Calculated properties

Crystal  Space group  Functional  Compression modulus [GPa]
Ba2ZnSb2  Ibam  r²SCAN  34